crystal	space group	system	theory	remark	result
4H-silicon carbide	-	O incorporated on the C sublattice (O_C), 4H polytype, hexagonal (h) C site, charge +1, 1 unpaired electron	HSE06	from a small supercell, whose images affect the defect strongly	distance between O and its nearest Si neighbour 1.82 Å; bond-stretching force constant k between O and its nearest Si neighbor 3.7 eV/Å²; 2nd to 3rd shortest O–Si interatomic distance 1.85 Å; bond-stretching force constant between oxygen and each of its 2nd to 3rd closest silicon atoms 2.4 eV/Å²; separation between oxygen and its 4th closest neighboring silicon atom 2.55 Å; spring constant along the line from oxygen to the 4th closest silicon atom 2.6 eV/Å²
diamond cubic silicon	Fd-3m	O at a substitutional site (O_Si), charge -1, 1 unpaired electron, O relaxed off the site, like an interstitial beside a vacancy	HSE06	from a small supercell, whose images affect the defect strongly	O–Si distance for the 2 nearest Si atoms among the neighbors of O and of its initial site 1.67 Å; O–Si bond-stretching force constant k (2 closest Si among the neighbours of O and of its original site) 17.8 eV/Å²; interatomic distance between O and the 3rd through 4th nearest of the silicon atoms neighboring it or its unrelaxed position 3.04 Å; longitudinal spring constant between oxygen and its 3rd through 4th nearest silicon atoms among the neighbors of its relaxed and initial positions 0.8 eV/Å²